First-principles data

| formula | space group | system | theory | remark | result |
|---|---|---|---|---|---|
| LaOs4Sb12 | Im-3 | - | revTPSS | - | volume 23.7 A^3/atom |
| triclinic V2OF5 | P1, triclinic | - | r²SCAN+U | - | V RMS displacement per axis at 298 K 0.071 Å; O RMS displacement per axis at 298 K 0.095 Å; F RMS displacement per axis at 298 K 0.106 Å |
| La3Al5S12 | Ia-3d | at 300 K | r2SCAN meta-GGA | - | ω at 50% κ_ph accumulation 37 cm-1; ω at 90% κ_ph accumulation 86 cm-1 |
| eldfellite-type NaV(SO4)2 | - | temperature: 300 K | r²SCAN+U | - | κ_L along a 2.0 W m-1 K-1; lattice thermal conductivity along the b axis 3.6 W m-1 K-1; lattice thermal conductivity κ_l in the c direction 1.1 W m-1 K-1 |
| monoclinic Au2InGa | C2/m, monoclinic | Au-197 Moessbauer spectrometry | r2SCAN meta-GGA | - | quadrupole splitting (QS) at the Au site -0.14 mm/s; EFG V_zz (Au) -1.26 ×10²¹ V/m²; Au quadrupolar asymmetry parameter η_Q 0.72 |
| monoclinic MnFeGa12 | Pm, monoclinic | - | r2SCAN meta-GGA | - | g(E_F) 0.40 per eV per atom |
| monoclinic BaPtAuSb2 | P21/m, monoclinic | Au-197 Moessbauer spectrometry | r²SCAN+rVV10 | - | quadrupole splitting (QS) at the Au site -0.63 mm/s; EFG V_zz (Au) -5.50 ×10²¹ V/m²; Au quadrupolar asymmetry parameter η_Q 0.74 |
| tetragonal VFeRhIr | I-4m2, tetragonal | Ir-193 Moessbauer spectrometry | r2SCAN meta-GGA | - | quadrupole splitting (QS) at the Ir site 1.84 mm/s; EFG V_zz (Ir) 11.9 ×10²¹ V/m²; Ir quadrupolar asymmetry parameter η_Q 0.00 |
| monoclinic AgAuCl4 | C2/c, monoclinic | - | r²SCAN with spin–orbit coupling | The undoped crystal's own electrons and holes change the coefficient by 10 μV/K or more up to 10¹⁸ per cm³ at 600 K and up to 10¹⁹ at 900 K, and the second set's often at heavier doping and lower temperature too. Those values, of which some even have their sign reversed, hang on the gap, and on giving electrons and holes the same relaxation time. r2SCAN usually makes a gap too narrow. HSE06 gives these bands a gap of 1.83 eV | undoped Seebeck coefficient along the third-best conducting direction at 900 K 172 uV/K |
| tetragonal Tb2Ti2O5S2 | I4/mmm, tetragonal | magnesium dopant on a terbium site (MgTb) | r²SCAN with HSE06 band edges | further charges may be stable; 4f levels left out | (−/0) thermodynamic transition level above the valence band edge 0.18 eV |
| NaNiIO6 | P312 | holes | HSE06 with spin–orbit coupling | The holes are so heavy that they may hop rather than move in bands, which the calculation assumes | maximum S²σ/τ at 300 K 19 ×10¹⁰ W/(m K² s); maximum S²σ/τ at 600 K 25 ×10¹⁰ W/(m K² s); maximum S²σ/τ at 900 K 24 ×10¹⁰ W/(m K² s) |
| orthorhombic ZnMnGeO4 | Pnma, orthorhombic | - | r²SCAN with spin–orbit coupling | - | Mn orbital magnetic moment (spin quantization axis along a) 0.002 μB; orbital moment per Mn atom (M ∥ c) 0.002 μB |